Within PBEsol ΔSCF on r2SCAN+rVV10 geometries, a surface Ti atom (bonded to 5 N, and to C of the adsorbate; level with the adsorbate-free surface's top heavy atom) beside intact adsorbed 1,3-dimethylimidazol-2-ylidene on bare TiN(100) (coverage 0.86 per nm²) (remark: its lab check passed, but had no case like this; the hole is probably overscreened in this small cell) is found to have a titanium 2p3/2 core-electron binding energy shift (ΔCEBE) from the same level in the substrate of 0.12 eV.
Within r2SCAN ΔSCF on r2SCAN+rVV10 geometries, a surface Ti atom (bonded to 7 Si, and to N and Ta of the adsorbate; 0.1 Å above the adsorbate-free surface's top heavy atom) beside reacted Ta(NtBu)(NEt2)3 (split into C12H29N3Ta (on Si and Ti) and C4H10N (on Si and Ti)) on bare C54-TiSi2(001) (coverage 0.64 per nm²) (remark: its lab check passed, but had no case like this; the thin slab distorts; the surface is metastable, as it has a lower form; other products may be lower) is found to have a titanium 2p3/2 core-electron binding energy shift (ΔCEBE) from the same level in the substrate of 0.56 eV, an initial-state contribution to the Ti 2p3/2 core-level shift relative to the substrate peak of 0.90 eV and a ΔBE_final(Ti 2p3/2) vs. substrate peak of -0.34 eV.